First-principles data

## Ge4C [R3m], +1% biaxial strain in the (0001) plane
GFN1-xTB (tight binding) results
density of states within about 0.2 eV of the Fermi level: 0.132 states/eV per atom
energy relative to the unstrained cell: 1.690 meV/atom
mean in-plane stress, positive in tension: 1.341 GPa

## BaNi2Cu3 [P6/mmm]
WC results
density of states within about 0.2 eV of the Fermi level: 0.484 states/eV per atom

## TiNi$_2$ [Cmcm, orthorhombic]
WC results
remark: doubtful: the average over energy may be far from the value at the Fermi level itself, and can even change the other way
density of states within about 0.2 eV of the Fermi level: 0.902 states/eV per atom

## YPdAs [P63mc]
mBEEF results
density of states within about 0.2 eV of the Fermi level: 0.324 states/eV per atom

## V2GaC [P63/mmc], -1.5% biaxial strain in the (0001) plane
MS-PBEl results
density of states within about 0.2 eV of the Fermi level: 0.570 states/eV per atom
energy relative to the unstrained cell: 5.359 meV/atom
mean in-plane stress, positive in tension: -5.253 GPa

## Sr$_2$NiCuAs$_2$ [P$\bar{6}$m2, hexagonal], in the Sr$_2$NiCuP$_2$ lattice
AM05 results
density of states within about 0.2 eV of the Fermi level: 0.343 states/eV per atom

## ordered Ba$_{0.5}$Ca$_{0.5}$CuAg [P$\bar{3}$m1, trigonal]
HSE06 results
density of states within about 0.2 eV of the Fermi level: 0.261 states/eV per atom
shear modulus (Hill average): 15.35 GPa
Young's modulus (Hill average): 40.58 GPa
elastic constant C11: 71.86 GPa
elastic constant C12: 26.58 GPa
elastic constant C13: 33.41 GPa

## Si5C4Ge [I-4m2]
r2SCAN+rVV10 results
density of states within about 0.2 eV of the Fermi level: 0.139 states/eV per atom

## VWRhNi [Pmmm, orthorhombic]
HSE12 results
density of states within about 0.2 eV of the Fermi level: 0.390 states/eV per atom
mean Fermi velocity: 6.778 10⁵ m/s
shear modulus (Hill average): 130.8 GPa
Young's modulus (Hill average): 340.1 GPa
Poisson's ratio (Hill average): 0.300
longitudinal speed of sound in a polycrystal: 6.007 km/s

## YMnSi [P4/nmm, tetragonal], in the LaMnSi lattice
rSCAN results
density of states within about 0.2 eV of the Fermi level: 0.587 states/eV per atom
spin polarisation near the Fermi level: -62.36 %
largest spin moment on one atom: 2.578 μB

## AuGaSSe [P63mc]
r2SCAN+D3(BJ)-ATM results
density of states within about 0.2 eV of the Fermi level: 0.655 states/eV per atom

## SnVAsO$_6$ [P312, trigonal]
TASK results
remark: not the ground state
density of states within about 0.2 eV of the Fermi level: 0.193 states/eV per atom
spin polarisation near the Fermi level: 98.38 %
largest spin moment on one atom: 1.879 μB